Simulation summary

CrNbCN (P4/mmm) was studied in HSEsol, where its largest local spin magnetic moment μ_spin equals 2.717 Bohr magnetons.
A neutral Va_Ge center (site 4 of 6) in Ge11C (C2, no. 5) (Ge-rich case, periodic cell with 24 atoms) was studied in HSE06 (remark: doubtful: it includes the strain energy of another functional's geometry), where its formation energy E_f equals 1.79 eV.
Within LDA, an isolated sheet of CaFAt (P4/nmm, no. 129) (2L) is found to have an ionization energy of 6.12 eV.
A sheet of Hf3TiSe8 (P2/m) (1 layer) was studied in optB88-vdW, where its energy of cleavage equals 0.38 J m⁻².